Computed values

| compound | case | method | remark | standard Gibbs energy change at 25 °C [kJ/mol] |
|---|---|---|---|---|
| aqueous conversion of [Sb(H2PO4)2(OH)(H2O)] (seesaw, singlet, ligand bound by 2 phosphoryl O, protonated at phosphoryl O ×4) to [Sb(H2PO4)2(OH)(H2O)2] (square pyramidal, singlet, ligand bound by 2 phosphoryl O, protonated at phosphoryl O ×4) | balanced by liquid water; ligand, in any protonation state: phosphate | ωB97M-V/SMD//B3LYP-D4 with 12 explicit outer waters and a learned potential's vibrations | not checked against measurements; unsure by about 10 kJ/mol | 3.0 |